Calculated properties

amorphous Nb2O5, reaction Nb-O + HF → Nb-F + H-O of one molecule with one Nb-O bond, at one 2 Å bond picked as typical, with the attacked Nb bonded to 6 O, and the leaving O to 2 Nb at an angle of 163° to the bond, in the product; r2SCAN+rVV10 (remark: a learned potential made the glass; other bonds change too; the attacked bond doesn't fully break); distance between the attacked Nb and the leaving O: 2.26 Å; Nb(attacked)–F(molecule) distance: 2.45 Å; d(F_molecule–H_transferred): 3.73 Å; distance between the leaving-group oxygen and the transferring hydrogen: 0.97 Å
gas-phase formation of WO$_{2}$(OOH)Cl and HCl from WO$_{2}$Cl$_{2}$ and H$_{2}$O$_{2}$ by protonolysis; PW6B95-D3(BJ)//ωB97X-D3(BJ) (remark: the same calculation in ωB97M-V missed its lab check on activation energies); enthalpy of the singlet transition state relative to the separated reactants at 298 K: 40.2 kJ mol⁻¹
polar orthorhombic (Pca21) HfO$_{2}$ with La on 12.5% of the cation sites and compensating vacancies on 3.12% of the O sites, with the dopants filling adjacent cation planes in turn, normal to the polar phase's b axis, stress-free, Hf28La4O62 cell, uniform polarization reversal with the polar and spacer layers swapping roles; HSE06 on r2SCAN+rVV10 geometries (remark: the band's highest image may be no saddle); theoretical energy band gap (at the transition state): 4.89 eV
dissociation of adsorbed RuCl2(CO)3 into adsorbed RuCl2(CO)2 and CO on Al-terminated RuAl(100) with 13.0 preadsorbed H atoms per nm², periodic surface cell of 1.07 square nanometres; optB88-vdW//rev-vdW-DF2 (remark: the same calculation in rev-vdW-DF2 missed its lab check on clean surfaces' barriers; the barrier may be too high, as the path starts above the reactants' lowest state; the layer rearranges into a higher form than its reference, and a lower one may exist; the clean surface's value is doubtful); transition-state destabilization relative to the clean surface, both energies referenced to the gas (positive = less stable): -0.32 eV
atomic H on Rh (111) pre-dosed with Me-amd at 2.5 nm⁻², 1.57 nm² cell, Me-amd: N,N'-dimethylacetamidinate; optB88-vdW//rev-vdW-DF2 (remark: the same calculation in rev-vdW-DF2 missed its lab check on clean surfaces; the clean surface's cell may differ in width); ΔE$_{ads}$ relative to the clean surface (positive = weaker adsorption): 0.02 eV
ZnO(0001) (wurtzite, hydroxylated, 5.6 bridging OH/nm²), surface O atom (bonded to H and Zn, and to Sn of the adsorbate; donating an H bond to O; 0.6 Å above the adsorbate-free surface's top heavy atom) beside the adsorbed product of the step O-SnMe(NMe2)2* + H2O → O-SnMe(NMe2)(OH)* + HNMe2 (earlier: SnMe(NMe2)3 binds at O-H and loses NMe2 as HNMe2), coverage 0.92 per nm²; PBEsol ΔSCF on r2SCAN+rVV10 geometries (remark: its lab check passed, but had no case like this; the slab has an unscreened polarization field; the slab's own field lowers the top's lines by roughly 0.2 eV against the substrate's; the product may have lower forms); O 1s core-level binding energy (CLBE, from the surface's pre-adsorption vacuum level, aligned to one measured peak): 534.41 eV; XPS chemical shift of O 1s from the substrate component: 0.89 eV
substitutional N on an O site with added H near the amorphous Al$_{2}$O$_{3}$/amorphous InGa$_{3}$Zn$_{2}$O$_{8}$ interface, 2.5 Å into the amorphous InGa3Zn2O8 from interface 1; hybrid DFT (HSE06) (remark: one site in one model; the passivant doesn't stay bonded at the defect; this method missed its lab check); isotropic N-14 hyperfine coupling constant of the atom with the largest spin density, charge state +5: 17.7 MHz
m-hafnium(IV) oxide, O$_\text{i}$-Zr$_\text{Hf}$ pair, charge +1, spin 1/2, about C1 symmetry, nucleus: Hf with 8 O at 2.06 to 2.58 Å, 2.58 Å from the atom with the most spin; DD-PBE0 on HSE06 geometries (remark: this charge is never the stable one); integrated spin magnetization in the atom's Voronoi volume: -0.004 electrons
magnesium monoxide, Fe$_\text{Mg}$ defect, charge 0, spin 2, about C2h symmetry, nucleus: Mg with 6 O at 2.09 to 2.10 Å, 4.22 Å from the atom with the most spin, mean of 2 alike; DD-PBE0 on HSE06 geometries; ²⁵Mg NQCC: -0.22 MHz; integrated spin magnetization in the atom's Voronoi volume: 0.003 electrons
third transition state in the aqueous cleavage of the Si-O bond of Si(OH)3-OH by HF2⁻, 4 further explicit waters, etchant at 1 mol/L, associative path; at this point: Si-O breaks; ωB97M-V/SMD//B3LYP-D4; Si-O Wiberg bond order (bond to the leaving group): 0.20; IAO-derived charge of the silicon center: 1.94 e; IAO-derived partial atomic charge on the O being displaced: -0.76 e
amorphous oxide of In and Ga in the atomic ratio 1:5, O atom (bonded to 3 Ga; 3.53 Å from the defect) at interstitial H (charge -1; as a hydroxyl; nearest metals Ga at 2.2 Å, Ga at 2.3 Å, Ga at 2.3 Å, Ga at 2.6 Å and Ga at 2.7 Å); DFT (r2SCAN) (remark: such values missed their lab check; a learned potential made the glass; metals trap two of the electrons, and in HSE06 such forms are almost never as stable as charge +1; includes a lasting rearrangement of the glass); nuclear quadrupole coupling constant C_Q of ¹⁷O: 4.86 MHz; quadrupole asymmetry parameter η: 0.73
dangling bond on Si bonded to two O and one Ge, near the interface between SiO$_{2}$ and the underlying Ge(001), 1.1 Å into the amorphous SiO2 from interface 2, Fermi level at the VBM of Ge, against H2 molecules; hybrid DFT (HSE06) (remark: one site in one model; not checked against measurements); formation energy in charge state +1, referenced to the H-passivated site: 0.28 eV; formation energy in charge state -1, referenced to the H-passivated site: 2.43 eV
near-interface hydrogen interstitial in HfO$_{2}$/SiO$_{2}$/strained Si$_{0.75}$Ge$_{0.25}$(001) (lattice-matched in plane to Si), 1.4 Å into the amorphous SiO2 from interface 1, the upper (001) face of Si0.75Ge0.25 against SiO2, bonded to 2 Si at charge +1, bonded to 1 Si at charge -1; hybrid DFT (HSE06) (remark: one site in one model; its rebonding leaves an atom further out short of a bond; this method missed its lab check); vertical CTL from q = 0 to q = -1 with respect to the Si$_{0.75}$Ge$_{0.25}$ VBM: 0.97 eV; ionic relaxation energy in charge state -1 after a vertical transition from charge state 0: 0.32 eV; 1D configuration coordinate offset ΔQ, charge states 0/-1: 2.9 amu^½ Å
α-cristobalite SiO$_{2}$(101) surface with 4.9 single silanol groups per nm², Si atom (in ClH3NSi; bonded to H, N and Cl, and to O of the surface) of the adsorbed product of the step O-SiHCl2* + NH3 → O-SiHCl(NH2)* + HCl (earlier: SiHCl3 binds at O-H and loses Cl as HCl), coverage 0.61 per nm²; PBEsol ΔSCF on r2SCAN+rVV10 geometries (remark: not checked against measurements; the product may have lower forms); shift in silicon 2p3/2 binding energy from that of silicon bonded to H and 3 Cl in SiHCl$_{3}$ vapour: -1.09 eV
single phosphorus atom on the (0001) face of zirconium; DFT (PBEsol) (remark: the same calculation in r2SCAN+rVV10 missed its lab check on barriers); adatom migration barrier for hopping in the most favourable direction: 0.275 eV
gas-phase ligand exchange MoO2I2 + Al(N(CH3)2)3 → MoO2(N(CH3)2)I + Al(N(CH3)2)2I; transition-state theory with Eckart tunneling on PW6B95-D3(BJ)//ωB97X-D3(BJ) (remark: not checked against measurements; overstated, as the saddle lies below the reactants; the pair may be trapped as a complex); log₁₀ of the rate coefficient in cm³ molecule⁻¹ s⁻¹ at 100 °C in the high-pressure limit: -10.7; log₁₀ of the rate coefficient in cm³ molecule⁻¹ s⁻¹ at 200 °C in the high-pressure limit: -12.0; log₁₀ of the rate coefficient in cm³ molecule⁻¹ s⁻¹ at 300 °C in the high-pressure limit: -12.8; log₁₀ of the rate coefficient in cm³ molecule⁻¹ s⁻¹ at 400 °C in the high-pressure limit: -13.4
bare TiO$_{2}$(110) in the rutile structure, ordered monolayer of the thiol C11H24S (R-SH → RS* + H*, R = undecyl, H* on a surface anion); r2SCAN+rVV10 on rev-vdW-DF2 geometries (remark: not checked against measurements; sensitive to the slab's thickness; a small difference, which magnifies errors; at one density or more, protons moved, so the layer isn't quite the equation's product); ΔE per added molecule (2.61 → 3.49 molecules/nm², ΔE < 0 favorable): -1.7 eV
zircon (ZrSiO$_{4}$), V$_\text{O}$-F$_\text{O}$ pair, charge 0, spin 1/2, about Cs symmetry, nucleus: Zr with 7 O at 2.10 to 2.29 Å, 3.01 Å from the atom with the most spin; hybrid DFT (HSE06) (remark: this charge is never the stable one); integrated spin magnetization in the atom's Voronoi volume: 0.081 electrons; l = 0 projected spin population in the atom's PAW sphere: 0.010 electrons; N$_{p}$↑ − N$_{p}$↓ in the atom's PAW sphere: 0.001 electrons; d-projected spin magnetization within the atom's PAW sphere: 0.048 electrons; f-orbital spin population in the atom's PAW sphere: 0.001 electrons
hydroxylated hexagonal La2O3(0001), with 10.0 OH per nm², reaction O-H* + Hf(NMe2)4 → O-Hf(NMe2)3* + HNMe2 (first ligand exchange), 1.20 nm² cell; r2SCAN+rVV10 (remark: this method missed its lab check on barriers; the path ends above the lowest product, and the step's own rise may be far lower); energetic span δE, max(E$_{j}$ − E$_{i}$) with state j after state i, desorption included: 0.60 eV
clean AlSb(110), reaction Sb(CH3)3(g) → Sb(CH3)2* + CH3* (dissociative adsorption; Sb(CH3)2 goes to the Sb atom and CH3 to the Al atom) at two bonded surface atoms (bare Al and bare Sb), 1.61 nm² cell; transition-state theory on r2SCAN+rVV10 (remark: this method missed its lab check on barriers; a higher saddle may lie on the way); base-10 logarithm of the per-site rate (s⁻¹, per free site) of barrier crossing from the gas at 1 Torr and 400 °C: -2.8; base-10 logarithm of the per-site rate (s⁻¹, per free site) of barrier crossing from the gas at 1 Torr and 550 °C: -2.0; base-10 logarithm of the per-site rate (s⁻¹, per free site) of barrier crossing from the gas at 1 Torr and 700 °C: -1.4; log10(k/s⁻¹) from the adsorbed state at 400 °C: 1.2; log10(k/s⁻¹) from the adsorbed state at 550 °C: 3.5; log10(k/s⁻¹) from the adsorbed state at 700 °C: 5.1
monoclinic ZrO2 (P21/c), S on O's site, charge +1, spin 1/2, on the O site with 3 Zr at a mean 2.09 Å, about C1 symmetry, nucleus: Zr with 6 O at 2.07 to 2.20 Å and 1 S at 2.47 Å, 2.47 Å from the atom with the most spin; r2SCAN on HSE06 geometries (remark: this charge is never the stable one; the isotropic part lacks core polarization; in a test radical the isotropic part was over 25% off the all-electron value); axial hyperfine parameter b of ⁹¹Zr (defined by A∥ = a + 2b): 0.76 MHz
indium monophosphide, V$_\text{In}$-N$_\text{P}$ pair, charge -3, atom: In with 1 N at 2.12 Å and 3 P at 2.61 to 2.62 Å, 2.1 Å from the defect; HSE06 ΔSCF on r2SCAN geometries (remark: such values missed their lab check, which had only other elements; one k-point can split like atoms by about 0.3 eV); In 3d core-level shift relative to the perfect crystal: -0.88 eV
non-crystalline InGaZnO$_{4}$, O atom (bonded to 2 In and 1 Zn; 2.93 Å from the defect) at an O vacancy holding one H (charge -1; as H on metal; the missing O was bonded to 3 In and 1 Zn; nearest metals In at 1.7 Å, Zn at 1.7 Å, In at 2.1 Å, In at 2.5 Å and Ga at 3.6 Å); HSE06 on r2SCAN geometries (remark: such values missed their lab check; a learned potential made the glass; it may ionize in a larger cell; metals trap two of the electrons, and in HSE06 such forms are almost never as stable as charge +1); nuclear quadrupole coupling constant C_Q of ¹⁷O: 5.50 MHz
orthorhombic disilicon dinitride oxide (Cmc2$_{1}$), mode I cleavage on (010), sinoite structure, axes c < b < a, cut between atomic planes 1.37 Å apart, with N outermost on both sides; DFT (r2SCAN); cohesive stress at a rigid separation of 0.15 Å: 31.8 GPa; cohesive stress at a rigid separation of 0.3 Å: 46.3 GPa; cohesive stress at a rigid separation of 0.45 Å: 50.7 GPa; cohesive stress at a rigid separation of 0.6 Å: 49.6 GPa; cohesive stress at a rigid separation of 0.8 Å: 43.6 GPa; cohesive stress at a rigid separation of 1.05 Å: 33.6 GPa